{"formula": "monoclinic ZrO2", "sg": "P2_1/c", "case": "nearest-neighbor Nb_{Zr}–C_{O} pair, in its lowest form at each charge", "xc": "hybrid DFT (HSE06)", "remark": "not checked against measurements", "transition level ε(−2/−1) measured from the VBM [eV]": 4.85, "pressure coefficient of the (-1/-2) transition level relative to the valence band maximum [meV/GPa]": 20, "d(E_C − E_T)/dp, -1/-2 level [meV/GPa]": -23}
{"formula": "diffusion of the pair of substitutional S and a vacancy on Ni sites along the (011) twin boundary in MnP-type NiSi", "xc": "DFT (r2SCAN)", "remark": "not checked against measurements", "segregation energy relative to the same defect in bulk NiSi (negative = favourable) [eV]": -0.75}
{"formula": "rearranged form of amorphous HfO2 with F", "case": "recoil ejection of HfF from the surface, kick along the outward normal to the group HfF as a whole, which has 2 Hf-O and 3 Hf-F bonds to the surface and whose Hf lies 1.90 Å below the highest atom, 1.19 nm² cell at 0 K, one trajectory after a recoil of 17.19 eV, the departing fragment being the kicked atoms with any ligands that hung on them, less any that have broken away", "xc": "r2SCAN molecular dynamics", "remark": "a learned potential made the glass", "rise of the departing fragment at a time of 14.19 fs [Å]": 0.57, "rise of the departing fragment at a time of 26.34 fs [Å]": 1.01, "rise of the departing fragment at a time of 42.59 fs [Å]": 1.51, "rise of the departing fragment at a time of 65.9 fs [Å]": 2.05, "rise of the departing fragment at a time of 94.03 fs [Å]": 2.51, "rise of the departing fragment at a time of 129.9 fs [Å]": 3.01}
{"formula": "Si(100)-(2×1):Cl with one Cl per dimer Si atom", "case": "one impact of a neutral 25 eV He atom, incident along the normal, aimed at a point 0.1 Å from the highest Si atom, on a line that passes 0.75 Å from Cl 1.9 Å above the top and 0.10 Å from Si at the top, slab at 0 K, depths below the host's highest atom, negative above it", "xc": "r2SCAN molecular dynamics", "remark": "one trajectory, not a mean", "slab kinetic energy at 61.6 fs [eV]": 6.92, "slab kinetic energy at 103.4 fs [eV]": 3.89, "slab kinetic energy at 523.4 fs [eV]": 2.99}
{"formula": "α-Al2O3", "sg": "R-3c", "case": "Li on Al's site, net spin 0 μB at charge 0 and 1 μB at charge -1", "xc": "HISS", "remark": "one vibration describes it poorly; from an extrapolated curve; such barriers missed their lab check, and real ones can be far lower", "electron capture barrier from Marcus theory (initial charge state 0) [eV]": 0.57, "Marcus barrier height for hole trapping at the defect with charge -1 [eV]": 0.43}
{"formula": "the reaction Si2H6* → SiH3SiH2* + H* on Si-terminated Mo3Si(110) precovered with 7.4 Br per nm²", "case": "1.35 nm² cell", "xc": "harmonic transition-state theory on rev-vdW-DF2", "remark": "this method missed its lab check on clean surfaces' barriers; the layer rearranges into a higher form than its reference, and a lower one may exist; an adsorbed state may be short-lived", "300 °C reverse rate constant per site at unit coverages, log10(k/s⁻¹)": 6.9}
{"formula": "F on O's site in amorphous InGaZnO4 (cooled at 270 K/ps)", "xc": "DFT (r2SCAN)", "remark": "a learned potential made the glass; not checked against measurements; the sites that gave a value needn't be typical", "standard deviation over sites of the Fermi level, counted upwards from the conduction band minimum, at which the ion takes two electrons and parts into a neutral O vacancy and a distant ion (charge +1) [eV]": 0.21}
{"formula": "reaction Cu(iPr-amd)* + H* → Cu* + HiPr-amd* on Al/Cu-terminated θ-CuAl2(101)", "case": "HiPr-amd: N,N'-diisopropylacetamidine, iPr-amd: N,N'-diisopropylacetamidinate", "xc": "r2SCAN+rVV10//rev-vdW-DF2", "remark": "the same calculation in rev-vdW-DF2 missed its lab check", "ΔE‡ from the separately adsorbed reactants [eV]": 1.62}
{"formula": "O diffusion along the Σ9 (221)[1-10] symmetric tilt grain boundary in bcc Mo", "xc": "DFT (r2SCAN)", "remark": "this method missed its lab check", "energy of substitutional O above the most favourable O configuration there [eV]": 0.38, "relative stability of the O interstitial (energy above the lowest-energy O state there) [eV]": 0.00}
{"formula": "bare Pd(111)", "case": "surface Pd atom (bonded to H and 9 Pd, and to Si of the adsorbate; 0.1 Å above the adsorbate-free surface's top heavy atom; one of 2 alike) beside the adsorbed product of the step SiH4 → SiH3* + H*, coverage 0.95 per nm²", "xc": "r2SCAN+rVV10", "remark": "the product may have lower forms", "bond length d(Pd-H) [Å]": 1.66, "min. Pd-Pd bond distance [Å]": 2.72, "longest Pd-Pd bond distance [Å]": 2.90, "bond length between surface Pd and adsorbate Si [Å]": 2.32}
{"formula": "polar orthorhombic (Pca21) HfO2 with Y on 12.5% of the cation sites and compensating vacancies on 3.12% of the O sites", "case": "clamped to the polar phase's (001) plane at -2% biaxial strain, in its own lowest orientation, one quasi-random Hf28Y4O62 cell", "xc": "HSE06 on r2SCAN+rVV10 geometries", "remark": "not checked against measurements", "ΔE relative to the polar Pca2_1 film [meV per formula unit]": -31.4}
{"formula": "gaseous RhI3", "case": "name: rhodium triiodide", "xc": "binary-encounter-Bethe (BEB) theory on Hartree-Fock orbitals with an ωB97M-V threshold", "remark": "not checked against measurements; a ground state's spin is unsure", "electron-impact TICS at 10 eV [Å²]": 0.690, "electron-impact TICS at 12 eV [Å²]": 2.72, "electron-impact TICS at 15 eV [Å²]": 6.35}
{"formula": "HfZrO4", "sg": "Pc", "case": "La on Zr's site next to Sr on Hf's site, polar orthorhombic phase, Hf and Zr in alternate (001) planes, charge 0, spin 1/2, about C1 symmetry, nucleus: La with 8 O at 2.20 to 2.91 Å, part of the defect, 4.7 Å from the atom with the most spin", "xc": "r2SCAN on HSE06 geometries", "remark": "the defect's images may have set the spin's place; the isotropic part lacks core polarization", "¹³⁹La Fermi contact hyperfine coupling [MHz]": 25.4, "anisotropic ¹³⁹La hyperfine coupling constant b (A∥ = a + 2b) [MHz]": 13.7}
{"formula": "(Zn, Sb) co-doped rutile TiO2 with 4 Zn and 8 Sb on Ti sites in 12 formula units", "case": "lowest arrangement found, stress-free, space group P42/mnm, the ideal rutile cell's axes a ≤ b, single domain at 0 K and fixed strain", "xc": "DFT-LDA", "remark": "the same calculation in r2SCAN+rVV10 missed its lab check; undoped rutile TiO2 comes out much too soft", "mean static relative permittivity": 12.5, "ε_s along a": 13.6, "static dielectric constant along b": 13.6, "static relative permittivity along the c axis": 10.5}
{"formula": "amorphous In-Ga-Zn oxide (In:Ga:Zn = 2:1:3)", "case": "O atom (bonded to 1 In, 1 Ga and 2 Zn; 3.16 Å from the defect) at an O vacancy with two H 3.6 and 3.9 Å away (charge +2; as one H on metal and a hydroxyl; the missing O was bonded to 1 In and 3 Zn; the metals nearest to the vacant site are Zn at 1.7 Å, Zn at 2.2 Å, Zn at 2.2 Å, In at 2.5 Å and Zn at 3.0 Å)", "xc": "HSE06 on r2SCAN geometries", "remark": "such values missed their lab check; a learned potential made the glass", "nuclear quadrupole coupling constant C_Q of ¹⁷O [MHz]": 2.19}
{"formula": "the reaction Al(CH3)2Cl* → Al(CH3)Cl* + CH3* on Al/Ir-terminated IrAl(110) precovered with 15.6 Ir per nm²", "case": "1.02 nm² cell", "xc": "harmonic transition-state theory on optB88-vdW//rev-vdW-DF2", "remark": "the same calculation in rev-vdW-DF2 missed its lab check on clean surfaces' barriers; may be too fast, as any rise to the separated fragments isn't counted; further bonds break past the saddle", "log10 of the reaction probability per gas-surface collision at 300 °C": 0.0}